Task: estimate the r2SCAN on HSE06 geometries result for Ge_Si-Va_O in alpha-quartz O₂Si [P3₂21] (charge -1, spin 1/2, about C1 symmetry, nucleus: O with 2 Si at 1.60 to 1.66 Å, 3.45 Å from the atom with the most spin) (remark: a lower, rearranged state exists).
Answer: ¹⁷O quadrupolar coupling constant CQ -5.42 MHz and atomic spin population (Voronoi partitioning) 0.012 electrons

Task: estimate the r2SCAN on HSE06 geometries result for Fe on Hf's site in monoclinic HfO2 [P21/c] (charge 0, spin 2, about C1 symmetry, nucleus: O with 1 Fe at 1.82 Å and 2 Hf at 2.13 to 2.17 Å, 1.82 Å from the atom with the most spin) (remark: the ground state is unsure).
Answer: ¹⁷O quadrupolar coupling constant CQ -5.32 MHz and atomic spin population (Voronoi partitioning) 0.100 electrons